First-principles data

We ran HSE06-D3(BJ)//r2SCAN+rVV10 on the reaction AlBr3* → Al vacancy + AlBr3(g) at a top Al atom (originally bonded to 2 O and 2 F) on amorphous Al2O3 surface with an F coverage of 7.2 nm⁻² (1.11 nm² cell) (remark: not checked against measurements; a state may be metastable; one patch of a glass that a learned potential made; the surface is metastable, as it has a lower form) and found that its desorption energy of the etch product is 2.05 eV.
When the reaction AlCl2* + F* → Al vacancy + AlFCl2(g) at a top Al atom (originally bonded to 5 F) on α-AlF3(11-20) (1.39 nm² cell) is calculated with ωB97M-V//r2SCAN+rVV10 (remark: not checked against measurements; a state may be metastable), the desorption energy of the etch product is 3.49 eV.
We ran HSE06-D3(BJ)//r2SCAN+rVV10 on the reaction Hf(OCH3)4* + 4 H* (on O) → Hf vacancy holding 4 H + Hf(OCH3)4(g) at a top Hf atom (originally bonded to 5 O) on clean amorphous HfO2 surface (1.19 nm² cell) (remark: not checked against measurements; a state may be metastable; one patch of a glass that a learned potential made) and found that its desorption energy of the etch product is 3.45 eV.